compound  case  method  nearest-neighbor distance from the molecule's Hf to inhibitor S [Å]  d<sub>min</sub>(Cl_molecule–W_surface) [Å]  d<sub>min</sub>(Hf_molecule–W_surface) [Å]  vertical distance of the precursor's Hf above the undisturbed layer's highest heavy atom [Å]  Bader charge of the adsorbate [e]
clean W(110) surface  HfCl4 adsorbed on a full inhibitor layer of benzenethiol (bound by PhSH → C6H5* + S* + ½ H2; 2.0 per nm²), less one molecule per cell,, lateral cell area: 1.48 nm²  r2SCAN+rVV10  2.72  2.52  2.77  0.2  -0.55